Simulation summary

Hf2TiFe2Pd2As4 (Pm) by r²SCAN → total DOS at the Fermi energy calculated with SOC 0.18 per eV per atom